DFT results

Within r2SCAN+rVV10, Ba1 Pd1 Sb1 (I41md) is found to have a plasma frequency ω_p of 3.15 eV, an RMS Fermi velocity of 4.62 ×10⁵ m/s, a resistivity–mean free path product (ρλ) of 23.8 ×10⁻¹⁶ Ω m², a lowest Drude plasma frequency of 2.65 eV, an ω_p,max of 3.38 eV and an electrical resistivity times electron mean free path (ρ·λ) for transport along the best axis of 20.5 ×10⁻¹⁶ Ω m².
Within r2SCAN shifted to the HSE06 gap, Bi1 Mg1 O5 Ta1 (P21/c) is found to have a RI (589 nm, ⊥ bc plane) of 2.00, an index of refraction along c at a wavelength of 589 nm of 2.01 and a refractive index along the b axis at 589 nm of 2.04.
Dy3CuSiS7 (P63) was studied in r2SCAN, where its compression modulus equals 76 GPa.
Within r2SCAN+U, As2 Fe1 Li1 O7 (C2) is found to have a mean net atomic charge of Li from Bader analysis of 0.92 e, a mean net atomic charge of Fe from Bader analysis of 2.04 e, a mean net atomic charge of As from Bader analysis of 2.88 e and a mean net atomic charge of O from Bader analysis of -1.25 e.
Ir-193 Moessbauer spectrometry of Ir1 O6 Rh1 Yb2 (C2/m) was studied in r2SCAN, where its δ_IS (Ir, rel. to Ir metal) equals -1.28 mm/s.
Ag1 O3 Te1 (P21/c) was studied in r2SCAN, where its mean Ag Bader volume equals 17.6 Å3, its mean Te Bader volume equals 12.4 Å3 and its mean O Bader volume equals 12.9 Å3.
Ni5AlAs2 (Immm) was studied in r2SCAN, where its compression modulus equals 171 GPa.
Ag1 Ca4 Pd1 (C2/c) was studied in r2SCAN, where its ρλ product along the least favorable axis equals 32.7 ×10⁻¹⁶ Ω m².